Computed values

| crystal | case | theory | remark | bond dissociation energy at 0 K [eV] |
|---|---|---|---|---|
| gas-phase Si2H5(NiPr2) fragmentation yielding NiPr2 and Si2H5 | parent molecule: (diisopropylamino)disilane | ωB97M-V//ωB97X-D3(BJ) | not checked against measurements | 3.67 |
| reaction AsO(g) → As(g) + O(g) | - | r2SCAN-D4//ωB97X-D3(BJ) | not checked against measurements | 4.96 |
| the gas-phase dissociation GeMe3(OH) → GeMe2(OH) + CH3 | - | r2SCAN-D4//ωB97X-D3(BJ) | not checked against measurements | 3.12 |
| gas-phase dissociation GeCl2(OMe) → GeCl2 + OCH3 | - | ωB97M-V//ωB97X-D3(BJ) | not checked against measurements | 1.58 |
| the gas-phase dissociation SnCl(OH) → Sn(OH) + Cl | - | ωB97M-V//ωB97X-D3(BJ) | not checked against measurements | 4.15 |
| reaction CaI(g) → Ca(g) + I(g) | - | CCSD(T)//ωB97X-D3(BJ) | not checked against measurements | 2.67 |
| the gas-phase dissociation GaCl(NEtMe) → Ga(NEtMe) + Cl | - | r2SCAN-D4//ωB97X-D3(BJ) | not checked against measurements | 2.67 |
| gas-phase dissociation SbCl2(SMe) → SbCl2 + SMe | - | r2SCAN-D4//ωB97X-D3(BJ) | not checked against measurements | 2.46 |
| gas-phase dissociation ZnEtF → ZnEt + F | - | PBE0-D3(BJ)//ωB97X-D3(BJ) | not checked against measurements | 5.31 |
| gas-phase dissociation GaF3(SMe2) → GaF3 + Me2S | - | ωB97M-V//ωB97X-D3(BJ) | not checked against measurements | 1.32 |
| the gas-phase dissociation HfF2(NMe2) → HfF(NMe2) + F | - | PBE0-D3(BJ)//ωB97X-D3(BJ) | not checked against measurements | 6.79 |
| Co(O)H → CoH + O (gas phase) | - | B2GP-PLYP-D3(BJ)//ωB97X-D3(BJ) | not checked against measurements; spin-contaminated; an electronic state is unsure | 4.63 |
| gas-phase dissociation RuCp(dmpd) → RuCp + dmpd | dmpd: 2,4-dimethylpentadienyl | r2SCAN-D4//ωB97X-D3(BJ) | not checked against measurements | 5.08 |
| gas-phase dissociation SiCl(OMe) → Si(OMe) + Cl | - | B2GP-PLYP-D3(BJ)//ωB97X-D3(BJ) | not checked against measurements | 4.59 |
| the gas-phase dissociation InH3(SMe2) → InH2(SMe2) + H | - | ωB97M-V//ωB97X-D3(BJ) | not checked against measurements | 3.15 |
| gas-phase dissociation ZrCp(NH2)3 → Zr(NH2)3 + Cp | - | r2SCAN-D4//ωB97X-D3(BJ) | not checked against measurements | 3.88 |
| gas-phase dissociation SnMe3(GeH3) → SnMe3 + GeH3 | - | ωB97M-V//ωB97X-D3(BJ) | not checked against measurements | 2.76 |
| gas-phase dissociation InMe(SH) → In(SH) + CH3 | - | PBE0-D3(BJ)//ωB97X-D3(BJ) | not checked against measurements | 0.86 |
| gas-phase dissociation Mo(acac) → Mo + acac | acac: acetylacetonato | ωB97M-V//ωB97X-D3(BJ) | not checked against measurements; a ground state's spin is unsure | 3.13 |
| gas-phase dissociation Si(nPr)(OMe)2 → Si(OMe)2 + nPr | - | ωB97M-V//ωB97X-D3(BJ) | not checked against measurements | 1.41 |
| gas-phase dissociation AlMe2(SMe) → AlMe2 + SMe | - | CCSD(T)//ωB97X-D3(BJ) | not checked against measurements | 3.98 |
| CF3CH2CHF2 → CHF2CHCF3 + H (gas phase) | parent molecule: 1,1,1,3,3-pentafluoropropane | PBE0-D3(BJ)//ωB97X-D3(BJ) | not checked against measurements | 4.27 |
| gas-phase dissociation Si(NMe2)2(OMe) → Si(NMe2)(OMe) + NMe2 | - | ωB97M-V//ωB97X-D3(BJ) | not checked against measurements | 1.73 |
| CoBr(CO)3 → Co(CO)3 + Br (gas phase) | - | PBE0-D3(BJ)//ωB97X-D3(BJ) | not checked against measurements; a ground state's spin is unsure | 2.97 |
| gas-phase CHF2CF2 fragmentation yielding CHF2 and CF2 | parent molecule: 1,1,2,2-tetrafluoroethyl radical | r2SCAN-D4//ωB97X-D3(BJ) | not checked against measurements | 2.47 |
| gas-phase dissociation SbMe2 → SbMe + CH3 | - | PBE0-D3(BJ)//ωB97X-D3(BJ) | not checked against measurements | 2.26 |
| the gas-phase dissociation PH2(NEt2) → PH(NEt2) + H | - | r2SCAN-D4//ωB97X-D3(BJ) | not checked against measurements | 2.94 |
| gas-phase dissociation GaCl2(NEt2) → GaCl2 + NEt2 | - | B2GP-PLYP-D3(BJ)//ωB97X-D3(BJ) | not checked against measurements | 3.24 |
| gas-phase dissociation Si(vinyl)F → Si(vinyl) + F | - | B2GP-PLYP-D3(BJ)//ωB97X-D3(BJ) | not checked against measurements | 6.27 |
| TaClBr3 → TaBr3 + Cl (gas phase) | - | ωB97M-V//ωB97X-D3(BJ) | not checked against measurements; a ground state's spin is unsure | 4.46 |
| gas-phase dissociation HNsBu2 → CH3CH2CH(CH3)NHC(CH3)CH2CH3 + H | parent molecule: di-sec-butylamine | B2GP-PLYP-D3(BJ)//ωB97X-D3(BJ) | not checked against measurements | 3.72 |
| gas-phase dissociation SiH3(nPr) → SiH3 + nPr | - | ωB97M-V//ωB97X-D3(BJ) | not checked against measurements | 3.64 |